We ran HSE03 on a sheet of Cr2F3Cl3 and found that its maximum site-projected spin moment is 2.910 μB.
We ran rev-vdW-DF2 on Mo2Co [Fm-3m, No. 225] and found that its average volume per atom is 15 Å^3/atom.
We ran DFT (LDA) on InAuCu [Imma, No. 74] and found that its N(E) within ~0.2 eV of EF is 0.367 states/eV per atom.
When Cu3Al2 [C2/m] (+1% biaxial strain in the (001) plane) is calculated with DFT-PBEsol, the largest Cu–ligand distance in the first coordination shell is 3.251 Å.